With optB88-vdW, we obtain for a Br substitutional on Se (site 3 of 3) in Ti5Se8 [C2/m, #12] (1 in 16) a ΔE_sub of -0.02 eV.